Computed values

| crystal | system | theory | remark | ionization energy [eV] |
|---|---|---|---|---|
| BiSbSTe2 | sheet | DFT-PBE | doubtful | 5.91 |